Calculated properties

- tetragonal Ag2Cu5Al (No. 139), cell parameters taken from Ag2Zn5Al: DFT-r2SCAN density of states within about 0.2 eV of the Fermi level 0.253 states/eV per atom